Q: What does r2SCAN+rVV10 give for the rhombohedral nickel subsulfide (01-12)/trigonal magnesium chloride (0001) interface (remark: this method failed a lab check: work of separation)?
A: The ideal work of separation (W_sep) is 0.27 J m-2.

Task: estimate the r2SCAN+rVV10 result for the cubic LaRh2(111)/rhombohedral bismuth selenide (0001) interface (remark: this method failed a lab check: work of separation).
Answer: ideal work of separation (W_sep) 1.94 J m-2

Task: estimate the r2SCAN+rVV10 result for the tetragonal manganese aluminum (001)/tetragonal Cu2HgGeS4(001) interface (remark: this method failed a lab check: work of separation).
Answer: ideal work of separation (W_sep) 1.95 J m-2

Task: estimate the r2SCAN+rVV10 result for the orthorhombic CaAg(010)/bcc tungsten(111) interface.
Answer: ideal work of separation (W_sep) 2.46 J m-2, d_min (film–substrate) 2.94 Å and work function difference (CaAg minus W) -1.31 eV

Q: What does r2SCAN+rVV10 give for Fm-3m PbSe(110) on I41/amd HfSiO4(100)?
A: The ideal work of separation (W_sep) is 0.91 J m-2, the d_min (film–substrate) is 2.34 Å and the dipole potential step across the interface is -0.63 eV.

Q: What does r2SCAN+rVV10 give for the trigonal CaMg2Sb2(0001)/tetragonal InGaP2(100) [zincblende (110)] interface?
A: The ideal work of separation (W_sep) is 0.91 J m-2, the d_min (film–substrate) is 2.48 Å and the dipole potential step across the interface is -1.22 eV.

Task: estimate the r2SCAN+rVV10 result for the α-Pt2Si(112)/cubic cadmium telluride (110) interface (remark: this method failed a lab check: work of separation).
Answer: ideal work of separation (W_sep) 1.09 J m-2

Q: What does r2SCAN+rVV10 give for the trigonal platinum diselenide (0001)/bcc cesium(110) interface?
A: The ideal work of separation (W_sep) is 0.74 J m-2, the d_min (film–substrate) is 3.42 Å and the work function difference (PtSe2 minus Cs) is 2.79 eV.